Computed values

Q: What does SCAN give for Cr₄N (space group Cmmm, no. 65) (at a pressure of 2.5 GPa)?
A: The average volume per atom is 10.1 Å^3/atom.

Task: estimate the r²SCAN+D3(BJ) result for CsBeBrCl2 (space group Cc).
Answer: average volume per atom 29.4 Å^3/atom

Q: What does r²SCAN0 give for CdHg₂ZnTe₄ (space group Pmm2, no. 25)?
A: The average volume per atom is 33.0 Å^3/atom.

Task: estimate the PET-MAD-S 1.6 (machine-learned potential) result for B₃N₂P (space group Imm2, no. 44) (biaxial ε∥ = -1%, (100) plane).
Answer: average volume per atom 7.6 Å^3/atom

Task: estimate the DFT (PBEsol) result for InAl3P3As (space group P3m1).
Answer: average volume per atom 22.2 Å^3/atom

Task: estimate the rVV10+U result for SrNiZnAl2 (space group I4mm).
Answer: average volume per atom 19.7 Å^3/atom

Q: What does r2SCAN meta-GGA give for CsAgMgTe₂ (space group I-4m2, no. 119) (under uniaxial strain of +3% in the [100] direction)?
A: The average volume per atom is 34.5 Å^3/atom.

Q: What does optB88-vdW give for AgHSe (space group Aem2)?
A: The average volume per atom is 20.7 Å^3/atom.

Q: What does rVV10 give for Au₃SF₂ (space group Immm, no. 71) (under uniaxial strain of +2.4% in the [100] direction)?
A: The average volume per atom is 17.7 Å^3/atom.

Q: What does OFR2 give for Ca₂Zn₃SSe₄ (space group R3m, no. 160)?
A: The average volume per atom is 25.7 Å^3/atom.

Task: estimate the DFT (PBEsol) result for ordered Sc₀.₅In₀.₅N (space group C2/m, no. 12).
Answer: average volume per atom 11.9 Å^3/atom

Task: estimate the r²SCAN+rVV10 result for Ti₃Co₂Cu (space group P-3m1, no. 164).
Answer: average volume per atom 13.6 Å^3/atom

Q: What does HSE12 give for PtAu₅ (space group C2/m, no. 12) (at a pressure of 8 GPa)?
A: The average volume per atom is 16.4 Å^3/atom.

Task: estimate the DFT-LDA result for ordered In₀.₅Al₀.₅Pb (space group P4/mmm, no. 123).
Answer: average volume per atom 25.6 Å^3/atom

Q: What does SCAN+rVV10 give for CsNa₂As (space group Fm-3m, no. 225)?
A: The average volume per atom is 27.9 Å^3/atom.

Task: estimate the BEEF-vdW result for Pb₇Sn₃ (space group C2/m, no. 12).
Answer: average volume per atom 31.9 Å^3/atom

Task: estimate the r2SCAN meta-GGA result for Ca₂CN₂Cl₂ (space group C2/m, no. 12).
Answer: average volume per atom 18.3 Å^3/atom

Q: What does HSE06 hybrid DFT give for V₃Mo₃Pd₂ (space group R32, no. 155)?
A: The average volume per atom is 14.4 Å^3/atom.

Task: estimate the r2SCAN meta-GGA result for ordered Sc₀.₅Ga₀.₅N (space group P2/m, no. 10) (biaxial ε∥ = -1.2%, (100) plane).
Answer: average volume per atom 10.3 Å^3/atom

Task: estimate the PET-MAD-S 1.6 (machine-learned potential) result for BaWSe₄ (space group I4₁/amd, no. 141).
Answer: average volume per atom 36.5 Å^3/atom

Q: What does HSE06 hybrid DFT give for ZrAuGa₂ (space group P4/mmm, no. 123) (at a pressure of 1.5 GPa)?
A: The average volume per atom is 17.3 Å^3/atom.

Q: What does mBEEF give for WRu₃Si₄ (space group R3, no. 146)?
A: The average volume per atom is 13.0 Å^3/atom.

Q: What does vdW-DF3-opt1 give for InGaSSe (space group R3m, no. 160)?
A: The average volume per atom is 24.9 Å^3/atom.

Q: What does r²SCANh give for Zn₂Cd₃SSe₄ (space group Imm2, no. 44)?
A: The average volume per atom is 25.5 Å^3/atom.

Q: What does MS0 give for CuInSiTe₄ (space group I-4, no. 82)?
A: The average volume per atom is 31.4 Å^3/atom.

Task: estimate the rev-vdW-DF2 result for VFe₄Pd (space group F-43m, no. 216) (remark: doubtful).
Answer: average volume per atom 12.0 Å^3/atom

Q: What does SevenNet-0 (machine-learned potential) give for Ba2MgSbO6 (space group Fm-3m)?
A: The average volume per atom is 14.2 Å^3/atom.

Q: What does PET-OMAD-S (machine-learned potential) give for Na₃NbS₂Se₂ (space group Fmm2, no. 42)?
A: The average volume per atom is 23.8 Å^3/atom.

Q: What does PET-OMAD-S (machine-learned potential) give for V₃MoN₄ (space group P-6m2, no. 187)?
A: The average volume per atom is 8.7 Å^3/atom.

Q: What does SevenNet-0 (machine-learned potential) give for SrCaPb₂O₆ (space group Pmc2₁, no. 26)?
A: The average volume per atom is 14.8 Å^3/atom.

Task: estimate the DFT (PBEsol) result for K₄Ca₂Cd₂BiSb₃ (space group Fmm2, no. 42).
Answer: average volume per atom 34.0 Å^3/atom

Q: What does HSE06 hybrid DFT give for BaMgHg₂Al₂ (space group P-3m1, no. 164)?
A: The average volume per atom is 25.1 Å^3/atom.